Calculated properties

Meep, on r2SCAN with the gap of HSE06 predicts that SnSe2 (Fdd2) has a zone efficiency of a planar lens at 633 nm of 71 %.
Meep, on r2SCAN with the gap of HSE06 predicts that CaMo5O8 (P21/c) has a zone efficiency of a planar lens at 633 nm of 10.1 %.
Meep, on r2SCAN with the gap of HSE06 predicts that calcium orthostannate (Pbam) has a zone efficiency of a planar lens at 633 nm of 19.9 %.
Meep, on r2SCAN+rVV10 with the gap of HSE06 predicts that mercury rhenium oxide (Hg₅Re₂O₁₀) (P2₁/c) has a zone efficiency of a planar lens at 633 nm of 50.7 %.
Meep, on r2SCAN+rVV10 with the gap of HSE06 predicts that rhenium aluminum germanide (ReAlGe) (P4/nmm) has a zone efficiency of a planar lens at 633 nm of 16.4 %.
Meep, on r2SCAN with the gap of HSE06 gives ordered PbZr₀.₅Ti₀.₅O₃ (P4mm) a zone efficiency of a planar lens at 633 nm of 53.9 %.
Meep, on r2SCAN+rVV10 with the gap of HSE06 predicts that β-tantalum oxynitride (gap: HSE06, wavelength: 633, pitch: 285, height: 948) has a zone efficiency of a planar lens at 633 nm of 87.5 %.
Meep, on r2SCAN with the gap of HSE06 predicts that matsubaraite (Sr₄Ti₅Si₄O₂₂) (C2/m) has a zone efficiency of a planar lens at 633 nm of 24.4 %.
Meep, on r2SCAN with the gap of HSE06 predicts that titanium tin oxide (TiSn₄O₁₀) (P-1) has a zone efficiency of a planar lens at 633 nm of 29.5 %.
Meep, on r2SCAN with the gap of HSE06 gives bismuth zirconium oxide (BiZrO₄) (P-1) a zone efficiency of a planar lens at 633 nm of 51.5 %.
Meep, on r2SCAN+rVV10 with the gap of HSE06 gives CdAlSbSe (R3m) a zone efficiency of a planar lens at 633 nm of 45.8 %.
Meep, on r2SCAN+rVV10 with the gap of HSE06 gives silver bismuth oxide (AgBiO₂) (P2₁/m) a zone efficiency of a planar lens at 633 nm of 60.5 %.
Meep, on r2SCAN with the gap of HSE06 gives BaCaTi2O6 (Amm2) a zone efficiency of a planar lens at 633 nm of 33.6 %.
Meep, on r2SCAN with the gap of HSE06 predicts that BaSrLaBiO₆ (P-1) has a zone efficiency of a planar lens at 633 nm of 28.8 %.
Meep, on r2SCAN+rVV10 with the gap of HSE06 gives cadmium beryllium telluride (Cd₃BeTe₄) (I-42m) a zone efficiency of a planar lens at 633 nm of 77.8 %.
Meep, on r2SCAN with the gap of HSE06 gives titanium tin oxide (Ti₄SnO₁₀) (P-1) a zone efficiency of a planar lens at 633 nm of 51.1 %.
Meep, on r2SCAN with the gap of HSE06 gives BaCaSn (Pnma) a zone efficiency of a planar lens at 633 nm of 11 %.
Meep, on r2SCAN gives ordered PbZr₀.₄Ti₀.₆O₃ (Pmm2) (gap: own, wavelength: 633, pitch: 285, height: 316) a zone efficiency of a planar lens at 633 nm of 63 %.
Meep, on r2SCAN with the gap of HSE06 gives 10H-ZnS (P63mc) a zone efficiency of a planar lens at 633 nm of 48.4 %.
Meep, on r2SCAN with the gap of HSE06 predicts that CaTiGeO₅ (C2/c) has a zone efficiency of a planar lens at 633 nm of 26.6 %.
Meep, on r2SCAN+rVV10 with the gap of HSE06 gives ordered Mg₀.₅Cd₀.₅Te₀.₂₅Se₀.₇₅ (C2) a zone efficiency of a planar lens at 633 nm of 56.1 %.
Meep, on r2SCAN with the gap of HSE06 predicts that yttrium molybdenum oxide (Y₂Mo₄O₁₅) (P2₁/c) has a zone efficiency of a planar lens at 633 nm of 25.9 %.
Meep, on r2SCAN with the gap of HSE06 predicts that calcium titanium tin oxide (CaTi₂SnO₆) (Pmn2₁) has a zone efficiency of a planar lens at 633 nm of 60.7 %.
Meep, on r2SCAN with the gap of HSE06 predicts that zinc tantalum oxide (Zn₄Ta₂O₉) (P-3c1) has a zone efficiency of a planar lens at 633 nm of 30 %.
Meep, on r2SCAN with the gap of G0W0 from r2SCAN gives magnesium zinc phosphide (Mg₂ZnP₂) (P3m1) (gap: G0W0, wavelength: 633, pitch: 285, height: 316) a zone efficiency of a planar lens at 633 nm of 78.3 %.
Meep, on r2SCAN with the gap of HSE06 gives dolomite-type BaTi(BO3)2 (R-3) a zone efficiency of a planar lens at 633 nm of 21 %.
Meep, on r2SCAN with the gap of HSE06 predicts that orthorhombic perovskite lanthanum indate has a zone efficiency of a planar lens at 633 nm of 30 %.
Meep, on r2SCAN with the gap of HSE06 gives ordered Mg₀.₅Zn₀.₅O (P3m1) a zone efficiency of a planar lens at 633 nm of 16.4 %.
Meep, on r2SCAN+rVV10 with the gap of HSE06 predicts that Sc₂GeTe₄ (R-3m) has a zone efficiency of a planar lens at 633 nm of 10.7 %.